1. Al7GaN8 (space group #8), Ga-site Ag (Ag_Ga), chemically ordered alloy: HSE zero phonon line (electron capture at charge -1) 2.76 eV, relaxation energy (electron capture at charge -1) 0.59 eV, mean phonon energy (electron capture at charge -1) 76 meV, lower bound on the Huang Rhys factor (electron capture at charge -1) 7.7, classical barrier to nonradiative capture (electron capture at charge -1) 2.01 eV, emission peak if radiative (electron capture at charge -1) 2.18 eV
2. splitting of Si(CH3)2(OH)–OSi(OH)3 (a cluster mimicking low-k organosilica) at the Si–O bond by H3PO4 and H3O⁺ acting together in water, 3 extra explicit H2O, [preassociated etchant] = 1 M, associative mechanism: ωB97M-V/C-PCM//B3LYP-D4 (remark: this method missed its lab check; the change with temperature is unreliable) log10 of the Eyring rate per bond in s⁻¹ (80 °C, 1 mol/L of preassociated etchant) -4.1, log10 of the Eyring rate per bond in s⁻¹ (160 °C, 1 mol/L of preassociated etchant) -2.9
3. scandium nitride (space group #225), shear plane (110), shear direction [1-10], remaining stresses zero: r²SCAN volume change (at 1.4% shear strain) 0.0 %, volume change (at 3.5% shear strain) 0.2 %
4. NH3 adsorbed on Sc/Si-terminated ScSi(010) (axes c < a < b): rev-vdW-DF2 (remark: this method missed its lab check on binding energies) harmonic free energy of adsorption at 10 Pa (200 °C) 0.02 eV, harmonic free energy of adsorption at 10 Pa (300 °C) 0.23 eV, harmonic free energy of adsorption at 10 Pa (400 °C) 0.42 eV
5. interstitial hydrogen near the Al2O3/Si(001) heterointerface, 0.8 Å into the Si from interface 1, the upper (001) face of Si against Al2O3, bonded to 1 O at charge +1, bonded to 1 Si at charge -1, Fermi level at the VBM of Si, against H2 molecules: HSE (remark: one site in one model; not checked against measurements) formation energy (charge 0) 1.43 eV
6. platinum (space group #225), yttrium replacing platinum at the 60-degree (1/2)⟨110⟩ dislocation, Burgers vector b = 1/2⟨110⟩, ξ = ⟨110⟩, glide on (111), linear defect density of 1 per 8.3 Å: r2SCAN on PBEsol geometries (remark: this method missed its lab check in other metals) binding energy to the dislocation (positive if they attract) 0.81 eV
7. β-ZrF4 (100) surface, reaction Zr(tfac)3* + F* + Htfac(g) → Zr(tfac)4* + HF(g) (tfac = trifluoroacetylacetonate) at a top Zr atom (originally bonded to 6 F), 1.54 nm² slab cell: ωB97M-V//r2SCAN+rVV10 (remark: not checked against measurements; a state may be metastable; crowded by its periodic images) reaction energy of the ligand's uptake 0.70 eV
8. a-InGaZnO (In:Ga:Zn = 3:2:1), O atom (bonded to 3 In and 1 Zn; 2.56 Å from the defect) at an O vacancy holding one H (charge +1; as H on metal; the missing O was bonded to 1 In, 1 Ga and 2 Zn; nearest metals Ga at 1.9 Å, Zn at 2.3 Å, In at 2.5 Å, Zn at 2.6 Å and Ga at 3.2 Å): LAK on r2SCAN geometries (remark: such values missed their lab check; a learned potential made the glass; includes a lasting rearrangement of the glass) quadrupole coupling C_Q of ¹⁷O -2.84 MHz